Calculations on trigonal GeSi5C6 (P3m1, #156) with DFT-PBE yield a ΔE_f of -0.15 eV atom⁻¹. With DFT (LDA), we obtain for trigonal ordered BiTe0.5Se0.5 (P3m1, #156) (remark: doubtful: it includes the strain energy of another functional's geometry) a ΔE_f of -0.26 eV atom⁻¹. Calculations on orthorhombic NaAlTe2 (Amm2, #38) with SevenNet-0 (machine-learned potential) (remark: doubtful: it includes the strain energy of another functional's geometry) yield a ΔE_f of -0.47 eV atom⁻¹. With DFT-PBE, we obtain for tetragonal LiLuO2 (I4_1/amd, #141) a ΔE_f of -2.90 eV atom⁻¹. Calculations on tetragonal LaYGa2O6 (P4/mmm, #123) with TPSS (remark: doubtful: it includes the strain energy of another functional's geometry) yield a ΔE_f of -2.65 eV atom⁻¹. With DFT (r2SCAN), we obtain for trigonal ordered TiS0.75Se0.25Te (P3m1, #156) (remark: doubtful: it includes the strain energy of another functional's geometry) a ΔE_f of -1.15 eV atom⁻¹. Calculations on tetragonal KBiTiO4 (P4/nmm, #129) with AM05 yield a ΔE_f of -2.18 eV atom⁻¹. With DFT-PBEsol, we obtain for orthorhombic SnSi2O6 (C222, #21) a ΔE_f of -2.27 eV atom⁻¹.